Simulation summary

According to LDA, monoclinic InPd$_2$Sr$_2$ in No. 15 has a calculated bandgap of 0.0 eV.

According to PET-OMat-S (machine-learned potential), AlTiCN in P4/mmm has a VRH shear modulus G of 144.5 GPa, a VRH-averaged elastic modulus E of 362.1 GPa, an elastic constant C$_{11}$ of 476.4 GPa, an elastic constant C$_{12}$ of 123.2 GPa, an elastic constant C$_{13}$ of 159.8 GPa and an elastic constant C$_{33}$ of 365.1 GPa.

According to PBEsol, rock salt GeTe has a unit-cell parameter a of 5.904 Å, a density of 6.463 g/cc and a mean NN distance of 2.952 Å. Experiment gives it a = 6.02 Å (cubic) and a density of 5.97 g/cm³ (NaCl type, solid at the melting point).

According to r²SCAN, cubic PbSe in No. 225 (at the lattice parameters of SnSe) has a VRH shear modulus G of 34.40 GPa, a VRH-averaged elastic modulus E of 89.09 GPa, an elastic constant C$_{11}$ of 182.8 GPa, an elastic constant C$_{12}$ of 17.17 GPa and an elastic constant C$_{44}$ of 17.30 GPa. Experimentally, unstrained PbSe (Fm-3m) has a Young's modulus of 64.8 GPa. Experimentally, unstrained PbSe (clausthalite, Fm-3m) has a shear modulus of 25.9 GPa. Experimentally, unstrained PbSe (cubic, Fm-3m) has a C11 of 117.8 GPa (single crystal, 298 K). Experimentally, unstrained PbSe (rock salt, Fm-3m) has a C12 of 19.8 GPa (195.8 K) and a C44 of 15.9 GPa (298 K).

At the PBE+U level, monoclinic Al$_2$Eu$_3$As$_4$ in No. 15 shows a magnetization M of 2.3 Bohr magnetons per atom.

At the PBE level, PtNiSi in F-43m shows a unit-cell parameter a of 5.545 Å, a density of 10.98 g/cc and a mean NN distance of 2.401 Å.

At the r²SCAN level, orthorhombic WTaAs$_2$ in No. 25 (under uniaxial strain of -1% in the [001] direction) shows an average DOS within approximately ±0.2 eV of the Fermi level of 0.372 states/eV per atom and a ⟨v$_F$⟩ of 4.710 10⁵ m/s.

According to EAM (force field), rhombohedral ZrCu in No. 166 (remark: doubtful: it relaxed to a cell whose proportions differ from the given one's by over 8%) has a total energy with respect to the Cm structure of 36.44 meV atom⁻¹.

According to PBE, tetragonal ordered Cd$_{0.2}$Hg$_{0.8}$Te in No. 119 (+1.5% biaxial strain parallel to (100), zero out-of-plane strain) has a strain-induced change in total energy of 3.731 meV atom⁻¹ and a mean biaxial stress (tension positive) of 1.095 GPa.

According to PBE+U, rhombohedral MnPdSr$_3$O$_6$ in No. 167 has a unit-cell parameter a of 9.740 Å and a unit-cell parameter c of 11.35 Å.

According to PBEsol, zinc blende FeO (at the lattice parameters of ZnO) has a compression modulus of 155 GPa. In the lab, unstrained FeO (Fm-3m) shows a bulk modulus of 146 GPa (298 K, isothermal, Birch-Murnaghan fit, static compression).

According to PBE+D3(BJ), hexagonal MoWS$_2$Se$_2$ in No. 187 ((0001) plane strained biaxially by -3%) has a lowest zone-centre optic mode frequency (negative when imaginary) of 32.08 cm⁻¹, an average high-frequency dielectric constant of 13.20 and a polarization-averaged long-wavelength refractive index of 3.633.

At the PBEsol level, monoclinic ordered Ga$_{1.5}$Al$_{0.5}$O$_3$ in No. 8 (under uniaxial strain of -2% in the [010] direction) shows a longest Al–neighbour distance in the first coordination sphere of 1.810 Å and an average strain perpendicular to the loading direction of 0.570 %.

According to LDA, a 2D form of WNbS$_2$Se$_2$ (uniaxial strain of +1% parallel to the shortest primitive vector) has an average DOS within approximately ±0.2 eV of the Fermi level of 0.521 states/eV per atom.

According to PBEsol, hexagonal ordered FeSn$_{0.5}$Si$_{0.5}$ in No. 187 (at the lattice parameters of Fe$_2$GeSi) has a mean NN distance of 2.342 Å and an average nearest-neighbor distance at the 6-coordinate Sn site of 2.446 Å.

At the PET-MAD-S 1.6 (machine-learned potential) level, TaNbP2 in Imm2 (-2% biaxial strain in the (010) plane) (remark: without LO-TO splitting) shows an ω$_{max}$(Γ) of 380 cm⁻¹.